Calculated properties

compound; symmetry; case; theory; remark; result
NbC; Fm-3m; vacancy-mediated migration of Ni, substituting for C, as a complex with a vacant C site; RPBE on r²SCAN geometries; "not checked against measurements; the ideal crystal is unstable in this method; activation energies built on it missed their lab check"; "migration barrier (in all three dimensions) 2.36 eV; top of the highest hop in which the guest moves (above the lowest guest-vacancy pair) 1.68 eV"
α-cristobalite SiO2(101) slab terminated by 4.9 single Si–OH groups per nm² of surface; -; "etch step H(g) → H (on the site's own Si), with the surface's Si-C parted (the first reaction of H• near the Si-O back bond of (*CH2)2(*O)SiF; CH2 in place of two of the site's O neighbours), 1.63 nm² surface cell"; r²SCAN+rVV10; -; "highest occupied level of the slab (before the step, relative to vacuum) -7.67 eV; lowest unoccupied level of the slab (before the step, relative to vacuum) -1.38 eV; change in the cell's outward dipole (at the transition state, from the surface before the step) -0.07 e Å"
m-HfO2; -; H at an interstitial site neighboring the O self-interstitial (H_i–O_i), μ_tot(q = -2) = 1 μB, μ_tot(q = -3) = 0 μB, q = -3 in a metastable atomic configuration; DD-r²SCAN; "one charge is never the lowest (negative U); the pair isn't bound at some charges; one vibration describes it poorly; from an extrapolated curve; such values missed their lab check"; Huang Rhys factor (charge -3, from the geometry of charge -2) 100
Ta; Im-3m; substitutional Nb on the Ta site at the 1/2⟨111⟩ screw dislocation, b = 1/2⟨111⟩, line direction ⟨111⟩, defect spacing of 8.5 Å along the line; RPBE on PBEsol geometries; "the same calculation in r2SCAN missed its lab check; only the best place tried, as it's hardly bound or is repelled"; binding energy to the dislocation (positive if they attract) 0.01 eV
homogeneous gas reaction in which BBr3 and SiH2I2 swap ligands to yield BBr2I and SiH2BrI; -; -; CCSD(T)//ωB97X-D3(BJ); not checked against measurements; reaction enthalpy at 298 K 4.4 kJ/mol
GaN (10-10) surface, otherwise clean; -; reaction C2H5* + H* → C2H6(g) (recombinative desorption) at two top atoms that face each other across a trough (Ga-C2H5 and N-H), 1.32 nm² surface cell; r²SCAN+rVV10; this method missed its lab check on barriers; "activation barrier (from the start of the path) 1.47 eV; reverse barrier (from the adsorbed products) 0.72 eV"
β-Ga2O3; C2/m; Pd substitutional on Ga (Pd_Ga), Ga site surrounded by 6 O atoms averaging 2.00 Å away, m_tot(q = 0) = 1 μB, m_tot(q = -1) = 2 μB; r²SCAN + one-dimensional multiphonon theory with HSE06 coupling; "the host also self-traps holes; from an extrapolated curve; other routes probably dominate; such values missed their lab check badly, and real capture can be far faster"; direct multiphonon capture cross-section at 300 K (hole capture at charge -1) 6.2e-19 cm²
aqueous conversion of [Y(C2H4O7P2)(H2O)4]⁻ (capped trigonal prismatic, singlet, ligand bound by 3 phosphoryl O, protonated at alcohol O) to [Y(C2H5O7P2)(OH)(H2O)6]⁻ (dodecahedral, singlet, ligand bound by 1 phosphoryl O, protonated at alcohol O and phosphoryl O); -; "balanced by liquid water; ligand, in any protonation state: 1-hydroxyethane-1,1-diphosphonate"; ωB97M-V/SMD//B3LYP-D4 with no outer waters; not checked against measurements; standard Gibbs energy change at 25 °C 44.4 kJ/mol
interstitial H near the interface of HfO2/SiO2 on Si(001); -; 2.8 Å into the amorphous SiO2 from interface 3, the second interface of SiO2 with HfO2, bonded to 1 O at charge +1, bonded to 1 Si at charge -1; HSE06 hybrid DFT; one site in one model; "net spin moment (charge state +1) 0.00 μB; length of the H atom's shortest bond, to O (charge state +1) 0.976 Å; intrinsic atomic orbital (IAO) charge of the H atom (charge state +1) 0.40 e"
HfN; Fm-3m; Nb_i diffusion; RPBE on r²SCAN geometries; not checked against measurements; "migration barrier (in all three dimensions) 1.48 eV; solution energy at the highest saddle (against bulk Nb) 12.09 eV"
1.5% biaxially compressed SiO2/Si(001); -; "added O atom (bonded to 2 Si at 1.61 to 1.62 Å with an angle of 157°; 4.1 Å into the amorphous SiO2 from the interface) at interstitial O (charge -1; spin moment 1 μB; 4.1 Å into the amorphous SiO2 from the interface) in a stack"; HSE06 hybrid DFT; "one small model of the interface; includes a wider rearrangement of the stack; atoms move off their sites; a lower structure may be missing"; intrinsic-atomic-orbital (IAO) charge of O (ground state) -0.93 e
gas-phase reaction TiCl3(O2CH) → TiCl3 + O2CH; -; -; CCSD(T)//PBE0-D3(BJ); "not checked against measurements; a large T1 diagnostic; the program warned about an electronic state"; bond dissociation enthalpy at 298 K 401.3 kJ/mol